Calculations on trigonal CdMgS3Zn (No. 156) (-1.2% equibiaxial strain in (0001)) with DFT-r2SCAN yield a lattice constant a of 3.930 Å, a lattice constant c of 9.927 Å, a density of 3.730 g/cm³, a mean distance to the nearest neighbour of 2.400 Å, a shortest distance from Cd to its first shell of neighbours of 2.504 Å and a longest distance from Cd to its first shell of neighbours of 2.529 Å.

With DFT-r2SCAN, we obtain for NiPtAl2 (P4/mmm) a lattice constant a of 4.057 Å, a lattice constant c of 3.207 Å, a density of 9.682 g/cm³ and a mean distance to the nearest neighbour of 2.586 Å.

With DFT-PBEsol, we obtain for GdIr2Ga2 (I4/mmm) a lattice constant a of 4.196 Å, a lattice constant c of 9.973 Å, a density of 12.88 g/cm³, a mean distance to the nearest neighbour of 2.602 Å, a shortest distance from Ir to its first shell of neighbours of 2.450 Å and a longest distance from Ir to its first shell of neighbours of 2.450 Å.

Calculations on tetragonal CaF4Hg (No. 123) with DFT-HSE06 yield a lattice constant a of 3.910 Å, a lattice constant c of 5.541 Å, a density of 6.208 g/cm³ and a mean distance to the nearest neighbour of 2.384 Å.